{"compound": "zinc blende AlN with Si on 4.17% of the cation sites and C on 4.17% of the anion sites", "system": "stress-free, one quasi-random Al46Si2C2N46 cell", "method": "DFT-PBEsol", "remark": "the same calculation in HSE06 missed its lab check", "theoretical band gap (counting any defect levels) [eV]": 2.46}
{"compound": "a 5-atom Zn cluster on hydroxylated α-Al2O3(0001), with 15.3 bridging OH per nm²", "system": "unreacted with the surface", "method": "DFT-PBEsol", "remark": "the same calculation in r2SCAN+rVV10 missed its lab check; the flat form isn't level", "energy difference between heaped or upright and flat-lying structures (former minus latter) [eV]": -0.63}
{"compound": "surface reaction Rh(CH2CHCH2)3_ads → Rh(CH2CHCH2)2(CH2CHCH)_ads + H_ads on Rh(111) with 1.9 × 10¹⁴ cm⁻² of preadsorbed CH2CHCH2", "system": "1.57 nm² cell", "method": "harmonic transition-state theory on optB88-vdW//rev-vdW-DF2", "remark": "the same calculation in rev-vdW-DF2 missed its lab check on clean surfaces' barriers; the barrier may be far too high, as the path may not begin at the reactant's lowest pose; any barrier to entering the layer is left out; may be too fast, as any rise to the separated fragments isn't counted", "log10 of the reactive sticking probability at 300 °C, assuming no blocking by the layer": 0.0}
{"compound": "added Co atom in a-LaAlO3", "system": "charge -1, Fermi level at mid-gap, mean over cells' lowest sites", "method": "HSE06 on r2SCAN geometries", "remark": "not checked against measurements; a learned potential made the glass; an electronic state is unsure", "E_sol vs. isolated Co atom [eV]": 1.11}
{"compound": "intermediate of the gas-phase ligand exchange Hf(N(CH3)2)4 + AlI3 → Hf(N(CH3)2)3I + Al(N(CH3)2)I2", "system": "singlet, with both the old and the new bonds, off the path", "method": "ωB97X-D3(BJ)", "d(Al–N) for the bond formed by the reaction [Å]": 1.90, "Al-N Mayer bond order (bond formed by the reaction)": 0.73}
{"compound": "amorphous In-Zn oxide (In:Zn = 2:1)", "system": "O atom (bonded to 2 In and 2 Zn; 3.04 Å from the defect) at an O vacancy (charge +2; the missing O was bonded to 3 In; nearest metals In at 2.3 Å, In at 2.7 Å, In at 2.8 Å, Zn at 2.9 Å and Zn at 3.0 Å)", "method": "DFT-r2SCAN", "remark": "not checked against measurements; a learned potential made the glass; includes a lasting rearrangement of the glass; without the cell's charged background, about 0.2 eV higher per unit of positive charge; with the core hole its sign may differ", "O 1s binding energy shift without final-state effects, relative to the O average in the defect-free film [eV]": 0.29, "ΔEB(O 1s, initial state) with respect to the same site in the defect-free cell [eV]": 0.17}
{"compound": "Cu", "space_group": "#225", "system": "substitutional Mn-F pair (both on Cu sites), 108-site supercell, 4.59 Å apart, on lattice sites 4.37 Å apart, sharing no host neighbours", "method": "PBEsol on rescaled r2SCAN geometries", "remark": "the same calculation in r2SCAN missed its lab check on indium's pairs in Cu and Ag", "E_bind (> 0 attractive, < 0 repulsive) [eV]": 0.023}
{"compound": "OH-terminated amorphous SiO2 (4.1 OH/nm²)", "system": "reaction O-H* + O-ZnCl* → (O)2Zn* + HCl (later ligand exchange; following O-H* + ZnCl2 → O-ZnCl* + HCl; the grafted Zn is bonded to one O and one OH of the surface), 1.45 nm² cell", "method": "transition-state theory on HSE06-D3(BJ)//r2SCAN+rVV10", "remark": "r2SCAN+rVV10 missed its lab check on barriers; a lower path may exist; may be largely strain; one patch of a glass that a learned potential made; the products lie above the transition state; the saddle may be that of another motion", "log10 k (k in s⁻¹) at 100 °C": -8.1, "log10 k (k in s⁻¹) at 200 °C": -3.5, "log10 k (k in s⁻¹) at 300 °C": -0.5, "log10 k (k in s⁻¹) at 400 °C": 1.6}